DFT results

Task: estimate the r2SCAN on HSE06 geometries result for a nearest-neighbor V(Ga)–Sc(Ga) pair in wurtzite gallium nitride (space group P6₃mc) (charge -1, spin 1, about Cs symmetry, nucleus: Ga with 4 N at 1.92 to 1.96 Å, 1.92 Å from the atom with the most spin, mean of 2 alike).
Answer: e²qQ/h for ⁶⁹Ga 12.8 MHz and spin-up minus spin-down electron count in the atom's Voronoi cell -0.007 electrons

Q: What does r2SCAN on HSE06 geometries give for a nearest-neighbor Ti(Ga)–F(O) pair in β-gallium oxide (space group C2/m) (charge +1, spin 1/2, on the O site with 3 Ga at a mean 1.91 Å and the Ga site with 6 O at a mean 2.00 Å, about C1 symmetry, nucleus: Ga with 5 O at 1.91 to 2.00 Å, 3.25 Å from the atom with the most spin)?
A: The e²qQ/h for ⁶⁹Ga is 28.5 MHz and the spin-up minus spin-down electron count in the atom's Voronoi cell is 0.004 electrons.